Simulation summary

PBEsol on rescaled r²SCAN geometries predicts that an isolated [100] nanowire with a diameter of 0.61 nm, made of Cu in No. 225 (9 atoms per repeat, 300 K, current along the wire) (remark: not checked against measurements) has a ballistic conductance of 5.57 G₀, a G_ballistic/A of 1.51 ×10¹⁵ S/m², a bulk-normalized ballistic conductance per area of 1.35 and a conductivity ratio σ/σ_bulk assuming equal, constant relaxation times of 1.10. DFT-r2SCAN gives a free-standing 1.83 nm diameter [110] nanowire of RhAl in Pm-3m (84 atoms per repeat, as Al42Rh42, 300 K, current along the wire) (remark: not checked against measurements; the k-mesh may miscount a channel) a ballistic conductance of 10.4 G₀, a G_ballistic/A of 0.306 ×10¹⁵ S/m², a bulk-normalized ballistic conductance per area of 0.744 and a conductivity ratio σ/σ_bulk assuming equal, constant relaxation times of 0.373.